DFT results

rVV10 run on C₁₀H₁₀Br₂N₂ (P1̄, no. 2) finished: longest C bond length in the first coordination shell = 1.479 Å
r²SCAN+D3(BJ) run on C₁₆H₆Cl₂N₄ (P2₁/c, no. 14), at p = 3 GPa finished: longest C bond length in the first coordination shell = 1.486 Å, ΔV/V = -13.31 %